Computed values

Compound; Symmetry; Case; Method; Strain normal to the (0001) plane [%]
AlGa₄P₂As₃; No. 160; -0.5% biaxial strain in the (0001) plane; DFT-LDA; 0.244